Computed values

According to r2SCAN+rVV10, amorphous (TiO<sub>2</sub>)<sub>0.42</sub>(ZrO<sub>2</sub>)<sub>0.331</sub>(Nb<sub>2</sub>O<sub>5</sub>)<sub>0.105</sub>(SiO<sub>2</sub>)<sub>0.144</sub> (remark: a learned potential made the glass; this method failed its lab check; its conductivities tend to be low) has a harmonic Allen-Feldman heat conductivity at 300 K of 0.955 W/m·K and an α(300 K) of 0.397 mm²/s.
At the r2SCAN+rVV10 level, amorphous Al<sub>0.62</sub>Si<sub>0.3</sub>Ba<sub>0.08</sub>O<sub>0.91</sub>N<sub>0.47</sub> (remark: a learned potential made the glass; this method failed its lab check; its conductivities tend to be low) shows a harmonic Allen-Feldman heat conductivity at 300 K of 1.10 W/m·K and an α(300 K) of 0.514 mm²/s.